How well do first-principles methods describe rock-salt VO?

### Cohesive energy
| source | value | notes |
|---|---|---|
| r²SCAN | 5.97 eV/atom | calculated |
| r²SCAN+rVV10 | 6.17 eV/atom | calculated |
| lab | 6.1555 eV per atom | cubic, 0 K |
| lab | 1195 kJ/mol, or 6.193 eV per atom | heats of formation |

### Formation energy
| source | value | notes |
|---|---|---|
| GGA-PBE | -1.67 eV/atom | calculated |
| HSE06+D3 | -2.461 eV/atom | calculated |
| MS2 | -2.145 eV/atom | calculated |
| r²SCAN+U | -2.125 eV/atom | calculated |
| optB86b-vdW | -1.843 eV/atom | calculated |
| vdW-DF3-opt2 | -1.848 eV/atom | calculated |
| HSE | -2.483 eV/atom | calculated |
| GGA-PBEsol | -1.66 eV/atom | calculated |
| r²SCAN | -2.228 eV/atom | calculated |
| vdW-DF-cx | -1.789 eV/atom | calculated |
| DFT-LDA | -1.858 eV/atom | calculated |
| r²SCAN+D4 | -2.275 eV/atom | calculated |
| HSEsol | -2.496 eV/atom | calculated |
| rVV10 | -1.842 eV/atom | calculated |
| lab | -431.8 kJ/mol, or -2.238 eV/atom | formation enthalpy, face-centred cubic, 298 K |
| lab | -432 kJ/mol, or -2.24 eV/atom | formation enthalpy, cubic |
| lab | -431.79 kJ/mol, or -2.2376 eV/atom | formation enthalpy, NaCl type, 298.15 K, combustion calorimetry |
| lab | -100 kcal/mol, or -2.17 eV/atom | formation enthalpy, 298 K |

### Lattice constant a
| source | value | notes |
|---|---|---|
| r²SCAN0 | 4.298 Å | calculated |
| GGA-PBEsol | 4.186 Å | calculated |
| DFT-LDA | 4.091 Å | calculated |
| AM05 | 4.177 Å | calculated |
| PBE+U | 4.368 Å | calculated |
| lab | 4.108 Å | cubic |
| lab | 4.08 Å | - |
| lab | 4.09 Å | NaCl type, at 1:1 composition, vacancies on both sublattices |
| lab | 4.062 Å | cubic |